DFT results

Our DFT code (r2SCAN) gives Cu2O, doped with 10^18.5 cm⁻³ K, grown at 1100 °C with anion share 1 an acceptor ionization energy of 0.145 eV. VASP (PBEsol with hybrid band edges) gives c-GaN with 10^15.6 cm⁻³ of Mg incorporated during growth (1150 °C, anion share 1, 10^−1 bar hydrogen) and a subsequent anneal at 800 °C (remark: hydrogen from H2 or its compound with the anion, whichever gives it the lower chemical potential) an acceptor ionization energy of 0.127 eV.